First-principles data

| crystal | symmetry | theory | result |
|---|---|---|---|
| C$_{22}$H$_{16}$Cl$_2$CuN$_8$O$_8$ | P$\bar{1}$ | r2SCAN+rVV10 | number of 2p electrons per nitrogen atom in filled states 3.3; centre of gravity of the occupied N 2p states with respect to the top of the valence band -5.21 eV; number of 1s electrons per hydrogen atom in filled states 0.7; centre of gravity of the occupied H 1s states with respect to the top of the valence band -6.17 eV; number of 3p electrons per chlorine atom in filled states 1.4; centre of gravity of the occupied Cl 3p states with respect to the top of the valence band -8.04 eV |
| F$_6$InLiZn | P4$_2$nm | DFT-r2SCAN | number of 3d electrons per zinc atom in filled states 10; centre of gravity of the occupied Zn 3d states with respect to the top of the valence band -2.44 eV; number of 5s electrons per indium atom in filled states 0.4; centre of gravity of the occupied In 5s states with respect to the top of the valence band -4.76 eV; number of 5p electrons per indium atom in filled states 0.5; centre of gravity of the occupied In 5p states with respect to the top of the valence band -3.15 eV |
| aragonite-type AmBO$_3$ | - | DFT-r2SCAN | number of 2p electrons per oxygen atom in filled states 4.8; centre of gravity of the occupied O 2p states with respect to the top of the valence band -4.23 eV |
| CaMo$_2$O$_{11}$Se$_2$ | P$\bar{1}$ | r2SCAN+rVV10 | number of 4d electrons per molybdenum atom in filled states 3.4; centre of gravity of the occupied Mo 4d states with respect to the top of the valence band -4.09 eV; number of 4p electrons per selenium atom in filled states 2.1; centre of gravity of the occupied Se 4p states with respect to the top of the valence band -4.70 eV; number of 2p electrons per oxygen atom in filled states 4.8; centre of gravity of the occupied O 2p states with respect to the top of the valence band -2.56 eV |
| PbMnIn4S8 | R3m | DFT-r2SCAN | number of 6s electrons per lead atom in filled states 1.9; barycentre of the filled part of the Pb 6s band referenced to the Fermi energy -7.45 eV; number of 6p electrons per lead atom in filled states 1.6; number of 3d electrons per manganese atom in filled states 5.3; barycentre of the filled part of the Mn 3d band referenced to the Fermi energy -3.35 eV; number of 5s electrons per indium atom in filled states 1.0 |
| Cu3Au3Al2 | Pmmm | DFT-r2SCAN | number of 3d electrons per copper atom in filled states 9.8; barycentre of the filled part of the Cu 3d band referenced to the Fermi energy -3.04 eV; number of 5d electrons per gold atom in filled states 9.7; barycentre of the filled part of the Au 5d band referenced to the Fermi energy -5.60 eV; number of 3p electrons per aluminum atom in filled states 2.6; barycentre of the filled part of the Al 3p band referenced to the Fermi energy -4.44 eV |
| I$_6$TeTl$_2$ | P2$_1$/c | r2SCAN+rVV10 | number of 5p electrons per iodine atom in filled states 5.2; centre of gravity of the occupied I 5p states with respect to the top of the valence band -1.46 eV |
| Co5ZnAl4 | P4/mmm | DFT-r2SCAN | number of 3d electrons per cobalt atom in filled states 8.1; barycentre of the filled part of the Co 3d band referenced to the Fermi energy -1.81 eV; number of 3d electrons per zinc atom in filled states 9.9; barycentre of the filled part of the Zn 3d band referenced to the Fermi energy -7.15 eV; number of 3p electrons per aluminum atom in filled states 2.4; barycentre of the filled part of the Al 3p band referenced to the Fermi energy -4.27 eV |